First-principles data

Task: estimate the HSE06@PBE result for MgGe₃O₄ [Amm2].
Answer: calculated E_gap 2.00 eV